DFT results

crystal & symmetry & system & method & remark & result \\
\hline
C & Fd3̄m, No. 227 & Mg substitutional adjacent to a N substitutional (Mg_C–N_C), charge 0, spin 1/2, about Cs symmetry, nucleus: Mg with 1 N at 1.80 Å and 11 C at 1.84 to 2.57 Å, part of the defect, 1.87 Å from the atom with the most spin & DD-PBE0 on HSE06 geometries & the isotropic part lacks core polarization & isotropic ²⁵Mg hyperfine coupling a 10.8 MHz; axial ²⁵Mg hyperfine coupling b (A∥ = a + 2b) -7.31 MHz \\
process e⁻ + Co(CF₃)(CO)₃ → Co(CF₃)(CO)₂⁻ + CO (DEA, gas phase) & - & - & r²SCAN-D4//ωB97X-D3(BJ) & not checked against measurements; the double hybrid and the other functionals disagree; a ground state's spin is unsure & thermochemical threshold energy at 0 K -0.71 eV \\